Computed values

Q: What does PBEsol give for SnGe3Te4 in R3m?
A: The ΔH$_{mix}$ relative to GeTe (R3m) and SnTe (R3m) is 24.04 meV/atom.